{"formula": "amorphous Zn43In30Ga27 oxide", "xc": "r2SCAN+rVV10", "remark": "a learned potential made the glass", "specific heat capacity in the harmonic approximation at 100 K [J/g·K]": 0.202, "specific heat capacity in the harmonic approximation at 150 K [J/g·K]": 0.290, "specific heat capacity in the harmonic approximation at 200 K [J/g·K]": 0.356, "specific heat capacity in the harmonic approximation at 250 K [J/g·K]": 0.405, "specific heat capacity in the harmonic approximation at 300 K [J/g·K]": 0.440, "specific heat capacity in the harmonic approximation at 400 K [J/g·K]": 0.483}
{"formula": "amorphous Al79Ti14La7 oxide", "xc": "r2SCAN+rVV10", "remark": "a learned potential made the glass", "specific heat capacity in the harmonic approximation at 100 K [J/g·K]": 0.212, "specific heat capacity in the harmonic approximation at 150 K [J/g·K]": 0.362, "specific heat capacity in the harmonic approximation at 200 K [J/g·K]": 0.493, "specific heat capacity in the harmonic approximation at 250 K [J/g·K]": 0.599, "specific heat capacity in the harmonic approximation at 300 K [J/g·K]": 0.682, "specific heat capacity in the harmonic approximation at 400 K [J/g·K]": 0.795}